Calculated properties

Compound, Symmetry, Case, Theory, Remark, Atomic spin population (Voronoi partitioning) [electrons]
diamond cubic elemental silicon, No. 227, "O interstitial defect complexed with a F interstitial defect, charge 0, spin 1/2, about Cs symmetry, nucleus: Si with 4 Si at 2.35 to 2.37 Å, 3.16 Å from the atom with the most spin, mean of 2 alike", r²SCAN on HSE06 geometries, this charge is never the stable one, 0.025
3C-SiC, F-43m, "vacancy of C next to interstitial H, 3C polytype, charge 0, spin 1/2, about C2v symmetry, nucleus: Si with 4 C at 1.87 to 1.89 Å, 3.0 Å from the atom with the most spin, mean of 4 alike", r²SCAN on HSE06 geometries, -, 0.009
monoclinic HfO2, P21/c, "C on O's site next to Si on Hf's site, charge +1, spin 1/2, on the O site with 4 Hf at a mean 2.20 Å, about C1 symmetry, nucleus: Hf with 7 O at 2.02 to 2.30 Å, 3.19 Å from the atom with the most spin", r²SCAN on HSE06 geometries, this charge is never the stable one, 0.007
β-trisilicon tetranitride, -, "vacant N site complexed with a B dopant on a Si site, charge +1, spin 1/2, on the N site with 3 Si at a mean 1.73 Å, about Cs symmetry, nucleus: Si with 3 N at 1.69 to 1.70 Å, with the most spin, mean of 2 alike", DD-PBE0 on HSE06 geometries, this charge is never the stable one, 0.306